{"formula": "MoTa7", "sg": "Cmmm, No. 65", "case": "under biaxial strain of -2.4% in the (010) plane, other dimensions fixed", "xc": "r²SCAN", "min. optical phonon freq. at Γ (imag. as negative) [cm⁻¹]": 102.2}
{"formula": "C15 V2Ta", "case": "uniaxial strain ∥ [110]: -1%", "xc": "r²SCAN", "min. optical phonon freq. at Γ (imag. as negative) [cm⁻¹]": 146.6}
{"formula": "α-Bi2SeO5", "sg": "Aem2", "case": "-0.8% biaxial strain in the (100) plane", "xc": "rVV10", "min. optical phonon freq. at Γ (imag. as negative) [cm⁻¹]": 19.42}
{"formula": "Cs2SnCl2I2", "sg": "I4/mmm", "case": "-0.8% biaxial strain in the (100) plane", "xc": "HISS+SOC", "min. optical phonon freq. at Γ (imag. as negative) [cm⁻¹]": -100.5}
{"formula": "TaTiSi2", "sg": "P2/m, No. 10", "xc": "PET-MAD-S 1.6 (machine-learned potential)", "min. optical phonon freq. at Γ (imag. as negative) [cm⁻¹]": -177.9}
{"formula": "HfSeTe", "sg": "P3m1, No. 156", "xc": "r2SCAN+rVV10", "min. optical phonon freq. at Γ (imag. as negative) [cm⁻¹]": 91.39}
{"formula": "KRhS2", "sg": "P-3m1", "xc": "MACE-MPA-0 (machine-learned potential)", "min. optical phonon freq. at Γ (imag. as negative) [cm⁻¹]": 78.88}
{"formula": "GaAl3N3As", "sg": "Pm", "xc": "PET-OMat-S (machine-learned potential)", "min. optical phonon freq. at Γ (imag. as negative) [cm⁻¹]": 109.7}
{"formula": "Zn3PI3", "sg": "Pm, No. 6", "xc": "PET-MAD-S 1.6+D3(BJ) (machine-learned potential)", "min. optical phonon freq. at Γ (imag. as negative) [cm⁻¹]": 39.37}
{"formula": "SnZrHfS6", "sg": "Cm, No. 8", "case": "under biaxial strain of +2% in the (001) plane, other dimensions fixed", "xc": "rVV10", "min. optical phonon freq. at Γ (imag. as negative) [cm⁻¹]": 47.14}
{"formula": "PtCoMoTa", "sg": "Pmmm, No. 47", "xc": "PBEsol", "min. optical phonon freq. at Γ (imag. as negative) [cm⁻¹]": 123.2}
{"formula": "hexagonal close-packed titanium", "case": "ε = +1% along [11-20], all other strain components zero", "xc": "AM05", "min. optical phonon freq. at Γ (imag. as negative) [cm⁻¹]": 128.9}
{"formula": "MgCd2Se3", "sg": "Cmc21", "xc": "PBEsol", "min. optical phonon freq. at Γ (imag. as negative) [cm⁻¹]": 36.31}
{"formula": "CdSr2BaTe4", "sg": "Cmmm, No. 65", "xc": "PET-OMat-S (machine-learned potential)", "min. optical phonon freq. at Γ (imag. as negative) [cm⁻¹]": 27.40}
{"formula": "rock salt cadmium(II) oxide", "case": "-2.25% isotropic strain within the (110) plane", "xc": "rev-vdW-DF2", "min. optical phonon freq. at Γ (imag. as negative) [cm⁻¹]": 245.3}
{"formula": "AgY2Ge", "sg": "Amm2, No. 38", "xc": "PET-OMAD-S (machine-learned potential)", "min. optical phonon freq. at Γ (imag. as negative) [cm⁻¹]": 95.26}
{"formula": "Rb4HCl2Br", "sg": "P2/m", "xc": "HSE06", "min. optical phonon freq. at Γ (imag. as negative) [cm⁻¹]": 36.09}
{"formula": "ordered MoSSe0.5Te0.5", "sg": "Cm, No. 8", "case": "+1% isotropic strain within the (100) plane", "xc": "rVV10", "min. optical phonon freq. at Γ (imag. as negative) [cm⁻¹]": 100.6}
{"formula": "ordered ZnS0.75Se0.25", "sg": "Pmm2, No. 25", "xc": "PBEsol", "min. optical phonon freq. at Γ (imag. as negative) [cm⁻¹]": 67.21, "average high-frequency dielectric constant": 6.414, "n∞ (orientational average)": 2.533}
{"formula": "InY2La", "sg": "Pmm2, No. 25", "xc": "r²SCAN", "min. optical phonon freq. at Γ (imag. as negative) [cm⁻¹]": 70.13}
{"formula": "ZnGa6SiN8", "sg": "P-42m", "xc": "PBEsol", "min. optical phonon freq. at Γ (imag. as negative) [cm⁻¹]": 141.6, "average high-frequency dielectric constant": 5.921, "directionally averaged lattice thermal conductivity κL at 300 K [W m-1 K-1]": 66.90, "phonon thermal conductivity κph in the plane normal to c at 300 K [W m-1 K-1]": 67.47, "c-axis lattice thermal conductivity at 300 K [W m-1 K-1]": 65.76, "average κL at 300 K (isotopically pure) [W m-1 K-1]": 70.82}
{"formula": "PtRuCaSi2", "sg": "I-4m2, No. 119", "xc": "PBEsol", "min. optical phonon freq. at Γ (imag. as negative) [cm⁻¹]": 144.9}
{"formula": "ordered PbZnSe1.5Te0.5", "sg": "Cm, No. 8", "xc": "PET-OMAD-S (machine-learned potential)", "min. optical phonon freq. at Γ (imag. as negative) [cm⁻¹]": 29.07}
{"formula": "In3AlAs4", "sg": "P3m1", "xc": "LDA", "min. optical phonon freq. at Γ (imag. as negative) [cm⁻¹]": 36.12}
{"formula": "SnCu2MgTe4", "sg": "P-42m, No. 111", "xc": "r²SCAN", "remark": "metallic, and in good metals electrons carry most of the heat; the lattice part leaves out scattering by electrons, so may be too high", "min. optical phonon freq. at Γ (imag. as negative) [cm⁻¹]": 50.87, "directionally averaged lattice thermal conductivity κL at 300 K [W m-1 K-1]": 7.063, "phonon thermal conductivity κph in the plane normal to c at 300 K [W m-1 K-1]": 7.516, "c-axis lattice thermal conductivity at 300 K [W m-1 K-1]": 6.156, "average κL at 300 K (isotopically pure) [W m-1 K-1]": 7.210}
{"formula": "Na3HF2", "sg": "Immm, No. 71", "case": "uniaxial strain ∥ [001]: +1.6%", "xc": "PBEsol", "min. optical phonon freq. at Γ (imag. as negative) [cm⁻¹]": 146.5, "average high-frequency dielectric constant": 2.231, "n∞ (orientational average)": 1.494}
{"formula": "In4PdNiCa2", "sg": "Amm2, No. 38", "xc": "r²SCAN", "min. optical phonon freq. at Γ (imag. as negative) [cm⁻¹]": 73.19}
{"formula": "CuScSi", "sg": "P63/mmc, No. 194", "case": "-0.8% isotropic strain within the (0001) plane", "xc": "PBEsol", "min. optical phonon freq. at Γ (imag. as negative) [cm⁻¹]": -158.3}
{"formula": "IrV2C", "sg": "R3m, No. 160", "case": "ε = +1% along [11-20], all other strain components zero", "xc": "PET-OMat-S (machine-learned potential)", "min. optical phonon freq. at Γ (imag. as negative) [cm⁻¹]": 118.5}
{"formula": "CuAu2SbS4", "sg": "I-42m, No. 121", "case": "in the unit cell of Ag2CuSbS4", "xc": "r²SCAN", "min. optical phonon freq. at Γ (imag. as negative) [cm⁻¹]": -53.39}
{"formula": "Cu4In3GaO8", "sg": "P-3m1", "xc": "PBEsol", "min. optical phonon freq. at Γ (imag. as negative) [cm⁻¹]": 24.44, "directionally averaged lattice thermal conductivity κL at 300 K [W m-1 K-1]": 9.766, "phonon thermal conductivity κph in the plane normal to c at 300 K [W m-1 K-1]": 7.793, "c-axis lattice thermal conductivity at 300 K [W m-1 K-1]": 13.71, "average κL at 300 K (isotopically pure) [W m-1 K-1]": 9.892}
{"formula": "OsAsSb", "sg": "Pmn21, No. 31", "xc": "PBEsol", "min. optical phonon freq. at Γ (imag. as negative) [cm⁻¹]": 99.89}